First-principles data

molybdenum dinitride in P$\bar{6}$m2, selenium substituting for nitrogen, 1 in 36 | HSE06 hybrid DFT | theoretical widest gap near the Fermi level: 1.120 eV | theoretical gap between filled and empty levels: 0.000 eV
La2 Ni3 P4 in P$\bar{4}$m2, neutral lanthanum vacancy defect, 36-atom cell, from the pure elements | DFT (PBEsol) | formation energy: 4.97 eV
Ba2 Bi1 in I4/mmm, arsenic substituting for bismuth, 1 in 10 | rev-vdW-DF2 (remark: doubtful: it includes the strain energy of another functional's geometry) | substitution energy: -0.05 eV
Al2 Cu3 Y1 in Cmcm, lanthanum substituting for yttrium, 1 in 4 | r2SCAN meta-GGA | lattice constant a: 9.564 Å | lattice constant b: 8.032 Å | lattice constant c: 5.179 Å | mean distance from the doped site to its 19 nearest neighbours: 3.364 Å | change in volume per atom: 1.875 %